Calculated properties

1. diamond-cubic Ge (Fd-3m), Sb on Ge's site next to a vacancy of Ge, at the measured lattice, charge -1, spin 1, about C3v symmetry, nucleus: Ge with 4 Ge at 2.45 to 2.50 Å, 2.5 Å from the atom with the most spin, mean of 6 alike: DD-PBE0 on HSE06 geometries (remark: the ground state is unsure; probably depends on the cell's size; the isotropic part lacks core polarization) isotropic component of the germanium-73 hyperfine tensor -5.57 MHz, uniaxial part (A∥ − A_iso)/2 of the Ge-73 hyperfine tensor -1.29 MHz